Crystal	Space group	System	Functional	Remark	Result
Cd2Sc3InO8	R-3m	-3.6% biaxial strain in the (0001) plane, other dimensions held	DFT-PBEsol	-	lowest optical phonon at the zone centre (negative if imaginary) 77.60 cm⁻¹; mean electronic relative permittivity 4.603; long-wavelength refractive index (mean over directions) 2.145; birefringence (extraordinary less ordinary index) 0.048
Hf₂GePtS₈	C2/m	-	DFT-r2SCAN	-	calculated band gap 0.7 eV
WMo2Pt	Ama2	-	DFT-PBEsol	-	formation energy -0.1 eV/atom
Zr₂PdAl₃	R3̄m	-1.5% uniaxial strain along [1-100]	PET-OMat-S (machine-learned potential)	-	volume 17 Å³/atom
Ti2RuSi2	Immm	+0.8% biaxial strain in the (001) plane	DFT-HSE06	without LO-TO splitting	highest zone-center phonon 494 cm-1
BaK₂SnS₂Se₂	C2	-	DFT-r2SCAN	without LO-TO splitting	highest zone-center phonon 346 cm-1
CaCdH₂O₂F₂	Pm	-	DFT-PBEsol	-	mean electronic relative permittivity 2.793; long-wavelength refractive index (mean over directions) 1.671
Cd3Hg3S2Se4	P1	-	DFT-r2SCAN	-	highest zone-centre vibration of the computed cell 269.2 cm⁻¹; energy of mixing from Cd3SSe2 and Hg3SSe2 in the Cc structure 0.827 meV/atom